DFT results

- TaMnFeSn intermetallic (F-43m), neutral Mn vacancy (V_Mn), 32-atom host supercell, chemical potentials taken from the elemental phases: rev-vdW-DF2 (remark: doubtful: it includes the strain energy of another functional's geometry) defect formation energy 0.5 eV
- Y3IrPd2Al3 intermetallic (P31m), neutral antisite Al on the Y sublattice (Al_Y), 27-atom host supercell, chemical potentials taken from the elemental phases: optB86b-vdW (remark: doubtful: it includes the strain energy of another functional's geometry) defect formation energy 1.1 eV
- Ta2Hf6C5N3 (Pm), neutral N vacancy (V_N) (site 2 of 3), 32-atom host supercell, chemical potentials taken from the elemental phases: PET-OMAD-S (machine-learned potential) defect formation energy 2.8 eV
- Sc6Sn2O (P-3m1): MACE-MPA-0 (machine-learned potential) bulk modulus 78 GPa
- TlCaTeI (R3m): DFT-HSE06 calculated smallest direct gap 2.979 eV, hole mass (harmonic mean over directions) 0.452 m_e
- AlIn4AsSb4 (I-4m2): DFT-PBEsol volume 32 Å³/atom
- CsCl-type RuV: DFT-r2SCAN (remark: doubtful: a missing or small moment may come from starting with too little spin, or none) density of states within about 0.4 eV of the Fermi level 1.552 states/eV per atom
- CuAg3Sb4S8 (Pm): DFT-PBEsol energy of formation -0.2 eV/atom